Simulation summary

Yb-doped tetragonal (P42/nmc) ZrO2 with Yb on 18.8% of cation sites and compensating vacancies on 4.69% of O sites, unstressed, disorder represented by a single Zr26Yb6O61 quasirandom cell
functional: DFT (r2SCAN)
remark: not checked against measurements; the tetragonal cell has distorted in this method; nearer to cubic than to tetragonal
minimum pseudocubic lattice parameter: 5.143 angstrom
bpc (apc ≤ bpc ≤ cpc): 5.147 angstrom
longest pseudocubic lattice parameter: 5.152 angstrom

P21/c monoclinic phase of Hf0.5Zr0.5O2 with Ce dopants occupying 6.25% of cation sites, polar-phase (111) in-plane lattice, ε∥ = +1%, this phase in its lowest-energy epitaxial orientation, single quasirandom Hf15Zr15Ce2O64 supercell
functional: r²SCAN+rVV10
remark: not checked against measurements
minimum pseudocubic lattice parameter: 4.964 angstrom
bpc (apc ≤ bpc ≤ cpc): 5.105 angstrom
longest pseudocubic lattice parameter: 5.320 angstrom

t-phase (P42/nmc) HfO2 with Ta dopants on 12.5% and compensating vacancies on 3.12% of the cation sublattice, unstressed, disorder represented by a single Hf27Ta4O64 quasirandom cell
functional: DFT (PBEsol)
remark: not checked against measurements; the tetragonal cell is distorted, and is tetragonal only on average
minimum pseudocubic lattice parameter: 5.037 angstrom
bpc (apc ≤ bpc ≤ cpc): 5.051 angstrom
longest pseudocubic lattice parameter: 5.180 angstrom

monoclinic (P21/c) Hf0.5Zr0.5O2 with N on 3.12% of the anion sites and compensating vacancies on 1.56% of the O sites, stress-free, one quasi-random Hf16Zr16O61N2 cell
functional: DFT-LDA
remark: not checked against measurements
minimum pseudocubic lattice parameter: 5.079 angstrom
bpc (apc ≤ bpc ≤ cpc): 5.155 angstrom
longest pseudocubic lattice parameter: 5.240 angstrom

Hf0.5Zr0.5O2:Ga,Sc (P21/c monoclinic), Ga on 6.25% and Sc on 6.25% of cation sites, compensating vacancies on 3.12% of O sites, unstressed, disorder represented by a single Hf14Zr14Ga2Sc2O62 quasirandom cell
functional: hybrid DFT (HSE06)
remark: not checked against measurements
minimum pseudocubic lattice parameter: 5.124 angstrom
bpc (apc ≤ bpc ≤ cpc): 5.157 angstrom
longest pseudocubic lattice parameter: 5.303 angstrom

Al-doped tetragonal (P42/nmc) Hf0.5Zr0.5O2 with Al on 6.25% of cation sites and compensating vacancies on 1.56% of O sites, polar-phase (001) in-plane lattice, ε∥ = -2%, this phase in its lowest-energy epitaxial orientation, single quasirandom Hf15Zr15Al2O63 supercell
functional: DFT-LDA
remark: not checked against measurements
minimum pseudocubic lattice parameter: 4.878 angstrom
bpc (apc ≤ bpc ≤ cpc): 5.044 angstrom
longest pseudocubic lattice parameter: 5.075 angstrom

tetragonal (P42/nmc) Hf0.5Zr0.5O2 with Ga on 6.25% of the cation sites and compensating vacancies on 1.56% of the O sites, clamped to the polar phase's (111) plane at +2% biaxial strain, in its own lowest orientation, one quasi-random Hf15Zr15Ga2O63 cell
functional: DFT (PBEsol)
remark: not checked against measurements; the tetragonal cell is distorted, and is tetragonal only on average
minimum pseudocubic lattice parameter: 5.075 angstrom
bpc (apc ≤ bpc ≤ cpc): 5.079 angstrom
longest pseudocubic lattice parameter: 5.217 angstrom

polar orthorhombic (Pca21) ZrO2 with Mg on 3.12% of the cation sites and compensating vacancies on 1.56% of the O sites, clamped to the polar phase's (111) plane at +3% biaxial strain, in its own lowest orientation, one quasi-random Zr31MgO63 cell
functional: DFT-LDA
remark: not checked against measurements; the best-oriented polar phase is strongly distorted
minimum pseudocubic lattice parameter: 5.079 angstrom
bpc (apc ≤ bpc ≤ cpc): 5.088 angstrom
longest pseudocubic lattice parameter: 5.228 angstrom